Calculated properties

Calculations on BaSrLuFeO6 [F-43m] with hybrid DFT (HSE06) yield a calculated band gap of 1.78 eV.

With DFT (LDA), we obtain for Ti3Ir2NiPb2Si [Amm2] (keeping the Ti3Ir2NiGa2Si lattice) a density of states within about 0.2 eV of the Fermi level of 0.873 states/eV per atom.

Calculations on ordered CdS0.5Te0.5 [Pmc21] with vdW-DF3-opt2 yield a volume of 30.1 Å³/atom.

Calculations on Pb4H6Cl10Si4 [P-1] (at 3 gigapascals) with rVV10 (remark: doubtful) yield a hole mass (harmonic mean over directions) of 0.550 m_e.

With DFT (LDA), we obtain for PuNi5 [P6/mmm] a calculated band gap of 0.00 eV.

With DFT (r2SCAN), we obtain for Mg2Cu3Si-type Mn2Co3Ge (-1.5% (11-20) biaxial strain) a net moment of 2.12 μB/atom.

Calculations on VPt2Se6 [P-3m1] with DFT (LDA) yield a net moment of 0.14 μB/atom.

Calculations on Fe3Pb4 [C2/m] with DFT (PBEsol) yield a volume of 20.1 Å³/atom.

Calculations on Sc5Fe4Cu [P4/mmm] with DFT (PBEsol) yield a net moment of 0.17 μB/atom.

Calculations on Sc2Se2S [R3m] with TASK yield a mean electron mass of 0.75 m_e.

With BEEF-vdW, we obtain for Ba4TiSn2RuO12 [R-3m] a largest spin moment on one atom of 1.408 μB.

With DFT (r2SCAN), we obtain for InAlS2Se [Cmc21] (+1.5% (010) biaxial strain) a calculated band gap of 2.01 eV.

With r²SCAN0, we obtain for La4PdO7 [C2/m] a calculated band gap of 3.23 eV.

Calculations on Cs2LuInI6 [P4/mmm] (P4/mmm-ordered, unlike-pair fraction 33%) with hybrid DFT (HSE06) (remark: doubtful: it includes the strain energy of another functional's geometry) yield an energy relative to the Fm-3m order of 90.99 meV/atom.

Calculations on Y4P3Bi [Cmmm] with DFT (PBEsol) yield a density of states within about 0.2 eV of the Fermi level of 0.136 states/eV per atom.

With DFT (PBEsol), we obtain for Sc2C [P-3m1] an elastic constant C44 of -3.91 GPa.